TiN(111), with a full layer of O in the places of the next N, after adsorbing 3.2 Cl per nm², reaction Cl(g) → Cl(surface), 0.93 nm² cell
functional: rev-vdW-DF2//r2SCAN+rVV10
remark: not checked against measurements; a rebuilt layer, which a real surface needn't reach
cumulative average reaction energy up to this coverage, starting from zero: -3.34 eV

gaseous Mg(iPr)Cl, name: chloro(isopropyl)magnesium
functional: ωB97M-V without VV10//ωB97X-D3(BJ)
molecular dipole moment: 2.30 D

electron-induced dipolar dissociation (DD) of an isolated Al(O2CH) molecule into Al⁺ and [O2CH]⁻
functional: B2GP-PLYP-D3(BJ)//ωB97X-D3(BJ)
remark: not checked against measurements
thermochemical threshold at 0 K: 7.76 eV

Si32P4O74 model of phosphosilicate glass with one phosphorus atom per eight silicon atoms, one Kr atom, at one cell's bottleneck, in a ring of 11 Si, 1 P and 12 O atoms, centred 2.07 Å from the nearest atom of the undisturbed glass, closest contact Kr to O 2.65 Å
functional: PBE0-D3(BJ) on r2SCAN+rVV10 geometries
remark: not checked against measurements; the glass is a bond-switching model
E_a for permeation (highest transition state on the easiest route through the glass vs. the free gas): 1.39 eV
migration barrier from the lowest-energy site to the highest saddle point on the most favorable path through the glass: 1.71 eV

(10-10) face of AlN with one F adsorbed on each topmost Al site and one H on each topmost N site, etch step *AlF + *NH + HCl(g) → *AlF-Cl + *NH-H (HCl splitting its H-Cl bond over AlF and NH), 0.93 nm² cell
functional: r2SCAN+rVV10
remark: not checked against measurements; other bonds change too
reaction energy at the most favourable site found (product relative to separated reactants): 1.34 eV

amorphous InGaZnO4 of low density (4.75 g/cm³), Ga atom (bonded to 4 O; 3.91 Å from the defect) at an O vacancy holding one H (charge +1; as H on metal; the missing O was bonded to 3 In; nearest metals In at 2.2 Å, In at 2.2 Å, In at 3.0 Å, Zn at 3.2 Å and In at 3.7 Å)
functional: LAK on r2SCAN geometries
remark: such values missed their lab check; a learned potential made the glass
⁷¹Ga quadrupolar coupling constant C_Q: 19.0 MHz

organosilicate glass (SiCOH) with CH3/Si = 1/3 (Si30C10O55H30 model), reaction Si-O + H2 → Si-H + H-O of one molecule with one Si-O bond, at one 1.61 Å bond picked as typical, with the attacked Si bonded to 4 O, and the leaving O to 2 Si at an angle of 132° to the bond
functional: r2SCAN+rVV10
remark: barely checked against measurements; the glass is a bond-switching model; probably about 0.2 eV too low, to judge by coupled cluster on molecules
transition-state energy relative to the gas-phase molecule and pristine glass: 2.64 eV
ΔE‡ relative to the molecule's lowest minimum beside the bond: 2.73 eV

W (space group Im-3m), substitutional Pt on the W site at the maximum of the generalized stacking fault energy (GSFE) curve for 1/2[1-11] slip on the (110) plane
functional: r2SCAN meta-GGA
Q_Bader(Pt), site nearest the fault plane: -1.28 e
d_NN(Pt), site closest to fault plane: 2.712 Å
Bader charge of Pt far from the fault: -1.28 e
d_NN(Pt) far from the fault: 2.78 Å
defect relaxation volume away from the fault, in the bulk-like region: -0.2 Å³

OH-terminated amorphous Al2O3 (7.2 OH nm⁻²), reaction [C5H7O2]* + Ru(tmm)(CO)3 → [C5H7O2]Ru(tmm)(CO)2* + CO (Ru(tmm)(CO)3 = tricarbonyl(trimethylenemethane)ruthenium) at a full inhibitor layer of acetylacetone (enol) (bound by Hacac + OH* → C5H7O2* + H2O; 3.6 per nm²), less one molecule per cell,, 1.11 nm² cell, gas at 10 Pa
functional: transition-state theory on rev-vdW-DF2//r2SCAN+rVV10
remark: not checked against measurements; an unconfirmed saddle; one patch of a glass that a learned potential made; the slab has a lower form; with estimated vibrations
log10(r_net / s⁻¹) per site at 150 °C, competing reactions neglected: -19.7
log10(r_net / s⁻¹) per site at 250 °C, competing reactions neglected: -16.3
log10(r_net / s⁻¹) per site at 350 °C, competing reactions neglected: -13.9

reaction Mo(HN(CH3)2)(N(CH3)2)2N* → Mo(N(CH3)2)2N* + HN(CH3)2* on Mo/N-terminated β-Mo2N(001)
functional: RPBE//rev-vdW-DF2
remark: this method puts whole depositions too far uphill
reaction energy with each species adsorbed separately: -0.29 eV

amorphous SiO2 with a surface OH density of 4.1 nm⁻², C atom (in C7H20NSi, which has no bond to the surface; bonded to 3 H and Si; one of 3 alike) of reacted SiMe3(NEt2) (turned into C7H20NSi (with H from the slab, with no bond to the surface)), coverage 0.69 per nm²
functional: PBEsol ΔSCF on r2SCAN+rVV10 geometries
remark: not checked against measurements; one small patch, and a learned potential made the glass; the surface is metastable, as it has a lower form; other products may be lower
core-level C 1s binding-energy shift (relative to C bonded to 3 H and Si in gaseous SiMe3(NEt2)): 0.46 eV

4H-SiC (space group P63mc), interstitial Co (Co_i), net spin 2 μB at charge +1 and 1 μB at charge 0, in a metastable form at charge 0
functional: r2SCAN meta-GGA
remark: one charge is never the lowest (negative U); from an extrapolated curve; such values missed their lab check
reorganisation energy λ for q = 0, starting at the q = +1 equilibrium geometry: 1.01 eV

shorted Hf0.5Zr0.5O2-based FeCAP (Pca21 phase, (111) orientation) with Pt(111) electrodes, 6 cation planes thick, ordered alloy, fcc Pt strained to fit the film, abrupt single-domain model, polarization counted from cubic fluorite, polarized from bottom to top, with one O vacancy just above cation plane 1 from the bottom (by its place in the cubic fluorite), on a site that is fourfold in the bulk, one per 45 Å², neutral cell
functional: PBEsol with a finer k-mesh on r2SCAN+rVV10 geometries
remark: not checked against measurements; an electrode reconstructed
E_f(vacancy) (vs. O2 at 0 K, uncorrected): 3.42 eV

gaseous La(SiH3)Cl2, name: dichloro(silyl)lanthanum
functional: ωB97M-V//ωB97X-D3(BJ)
energy change on structural relaxation of the cation after vertical ionization: -0.81 eV
anion relaxation energy (E_relaxed − E_neutral geometry): -0.15 eV

the gas-phase dissociative ionization e⁻ + Si(SiH3)3 → Si(SiH3)2 + SiH3⁺ + 2 e⁻
functional: CCSD(T)//ωB97X-D3(BJ)
remark: not checked against measurements
thermochemical threshold at 0 K: 10.73 eV

near-interfacial V_O defect with one N atom added, a-Al2O3 on a-InGaZnO4, 1.5 Å into the amorphous InGaZnO4 from interface 1
functional: HSE06 hybrid DFT
remark: one site in one model; the passivant doesn't stay bonded at the defect; the defect moves or rebonds away from this site; its depth differs with its charge; this method missed its lab check
isotropic part of the 14N hyperfine tensor at the atom with the largest spin, charge state +4: 14.4 MHz